compound	symmetry	method	calculated band gap E_g [eV]
monoclinic B₃₇N₃₅	Pm	r2SCAN	1.34
hexagonal La₃ZnGaS₇	P6₃	HSE06	3.15